DFT results

Neutral interstitial Cl in orthorhombic AgLi$_2$Cl$_3$ (Immm, No. 71) (30-atom cell) was studied in PBEsol (remark: doubtful), where its net spin moment of the cell equals 0.979 μB and its largest spin moment on one atom equals 0.127 μB.
Within PBE, orthorhombic WTiO$_5$ (Pmn2$_1$, No. 31) is found to have a volume of 13.5 Å³/atom.
Within PBEsol, a monoclinic SnMg$_2$Li(010) slab (Cm, No. 8) (8.1 Å film) (remark: doubtful: it includes the strain energy of another functional's geometry) is found to have a surface energy of 0.52 J/m2.
B substituting for C in Si5C (P3m1) (1 in 4) was studied in PBE, where its substitution energy equals -0.97 eV.